[rev-vdW-DF2] α-cristobalite SiO₂(101) surface with 4.9 single silanol groups per nm², band of the O-H stretch of hydrogen-bonded OH bonded to Ta (one mode per cell) at the reacting site before the step Ta-O-H* + HfCl4 → Ta-O-HfCl3* + HCl (earlier: TaCl5 binds at O-H and loses Cl as HCl, then H2O replaces the grafted group's Cl with OH, releasing HCl (four times)), 1.6 nm² supercell (remark: not checked against measurements): infrared intensity per cell for polarization perpendicular to the surface = 190 km/mol
[HSE06-D3(BJ)] β-Si3N4(0001) with 6.0 OH and 6.0 NH per nm², band of the bend of NH bonded to two Si (mixed with the torsion of OH bonded to Si; the lower in wavenumber of 2 such; 2 modes per cell) at the reacting site before the step O-H* + HfCl4 → O-HfCl3* + HCl, 1.5 nm² cell (remark: not checked against measurements): infrared intensity per cell for polarization perpendicular to the surface = 4.4 km/mol
[GGA-PBEsol] (2×1)-reconstructed Si(100) surface with each dimer atom capped by a single H, band of the Ru-C stretch of CH bonded to two C and Ru (mixed with the skeletal bend at CH bonded to two C and Ru; one mode per cell) at the reacting site after the step Si-H* + Ru(EtCp)(dmpd) → Si-Ru(EtCp)* + Hdmpd (dmpd = 2,4-dimethylpentadienyl), 1.2 nm² supercell (remark: not checked against measurements; the product may have lower forms): infrared intensity per cell for polarization perpendicular to the surface = 0.1 km/mol
[r2SCAN+rVV10] GaN(10-10), with one NH2 on each top Ga and one H on each top N, band of the rock of NH2 bonded to Ga (mixed with the wag of NH2 bonded to Ga and Hf; twist of NH2 bonded to Ga and Hf; the higher in wavenumber of 2 such; one mode per cell) at the reacting site after the step N-H* + HfCl4 → N-HfCl3* + HCl, 1.0 nm² cell (remark: not checked against measurements; the product may have lower forms): infrared intensity per cell for polarization perpendicular to the surface = 4.4 km/mol
[r2SCAN+rVV10] amorphous InGaZnO₄ surface carrying 6.9 × 10¹⁴ OH/cm², band of the O-H stretch of OH bonded to Ga and In (one mode per cell) at the reacting site before the step O-H* + O-HfCl3* → (O)2HfCl2* + HCl (earlier: HfCl4 binds at O-H and loses Cl as HCl), 1.2 nm² supercell (remark: not checked against measurements; one small patch, and a learned potential made the glass): infrared intensity per cell for polarization perpendicular to the surface = 24 km/mol
[GGA-PBEsol] hydroxylated m-HfO₂(001) with 7.6 bridging OH/nm², band of the Hf-O stretch of OH bonded to three Hf (one mode per cell) at the reacting site after the step O-H* + HfCl4 → O-HfCl3* + HCl, 1.1 nm² supercell (remark: not checked against measurements; the product may have lower forms; less sure, as it couples to atoms that were held): infrared intensity per cell for polarization perpendicular to the surface = 4.1 km/mol